Simulation summary

| Formula | Symmetry | System | Theory | Average volume per atom [Å^3/atom] |
|---|---|---|---|---|
| Th2CeO6 | Immm | uniaxial strain ε = +1.6% along [001] | r2SCAN meta-GGA | 14.3 |
| In5GaN6 | Pmm2 | - | DFT (PBE) | 15.3 |